First-principles data

WSeS/ZrS2 vdW heterojunction by r²SCAN+rVV10 with HSE06 band edges (remark: this method failed a lab check: barrier for holes) → hole barrier from the lower sheet into the upper -1.066 eV
ZrS3/GeH vdW heterojunction by r²SCAN+rVV10 with HSE06 band edges (remark: unreliable, as it has next to no gap; this method failed a lab check: barrier for holes) → hole barrier from the lower sheet into the upper 1.479 eV
PdS2 on ZrSeS by r²SCAN+rVV10 with HSE06 band edges (remark: this method failed a lab check: barrier for holes) → hole barrier from the lower sheet into the upper 0.031 eV
MoSeTe/In2Se3-oct vdW heterojunction by r²SCAN+rVV10 with HSE06 band edges (remark: unreliable, as it has next to no gap; this method failed a lab check: barrier for holes) → hole barrier from the lower sheet into the upper -1.384 eV
MoTeS/Mo0.75W0.25Te2 vdW heterojunction by r²SCAN+rVV10 with HSE06 band edges (remark: this method failed a lab check: barrier for holes) → hole barrier from the lower sheet into the upper 1.083 eV
PtSeS on PtTeSe by r²SCAN+rVV10 with HSE06 band edges (remark: this method failed a lab check: barrier for holes) → hole barrier from the lower sheet into the upper 0.978 eV
SnS on In2Se3-down by r²SCAN+rVV10 with HSE06 band edges (remark: this method failed a lab check: barrier for holes) → hole barrier from the lower sheet into the upper -0.383 eV
WTeSe/Mo0.5W0.5Se2 vdW heterojunction by r²SCAN+rVV10 with HSE06 band edges (remark: this method failed a lab check: barrier for holes) → hole barrier from the lower sheet into the upper -0.045 eV